First-principles data

## V substituted at the Mo position in non-crystalline Mo2C, averaged over sites
RPBE on r²SCAN geometries results
remark: not checked against measurements; a learned potential made the glass; sites were chosen for an easy hop of the host's atom
binding energy to a neighbouring Mo vacancy (positive if they attract): -0.11 eV
barrier to hop into a neighbouring Mo vacancy: 0.68 eV
activation energy of the vacancy hop relative to Mo's own (barrier difference less binding): -0.03 eV